DFT results

The recoil ejection of Mo from the surface of clean Mo(110) + 4.8 N/nm² (kick along the outward normal to the Mo atom, which has 10 Mo-Mo and 2 Mo-N bonds to the surface and lies 0.94 Å below the highest atom, 0.84 nm² cell at 0 K, one trajectory after a recoil of 10.45 eV) was studied in r²SCAN molecular dynamics, where its magnetization integrated over the atomic spheres of the Mo at 109.38 fs equals 4.17 μB, its magnetization integrated over the atomic spheres of the Mo at 140.26 fs equals 4.43 μB, its magnetization integrated over the atomic spheres of the Mo at 182.36 fs equals 4.49 μB and its magnetization integrated over the atomic spheres of the Mo at 241.31 fs equals 4.55 μB. Within r²SCAN molecular dynamics, the recoil ejection of Mo from the surface of monolayer of MoS2, then modified (S replaced by F: 1.4 per nm²) (kick along the outward normal to the Mo atom, which has 5 Mo-S and 1 Mo-F bonds to the surface and lies 1.58 Å below the highest atom, 1.40 nm² cell at 0 K, one trajectory after a recoil of 17.59 eV) is found to have a magnetization integrated over the atomic spheres of the Mo at 95.71 fs of 3.45 μB, a magnetization integrated over the atomic spheres of the Mo at 115.32 fs of 3.75 μB, a magnetization integrated over the atomic spheres of the Mo at 144.74 fs of 4.25 μB, a magnetization integrated over the atomic spheres of the Mo at 180.7 fs of 4.48 μB and a magnetization integrated over the atomic spheres of the Mo at 226.47 fs of 4.50 μB.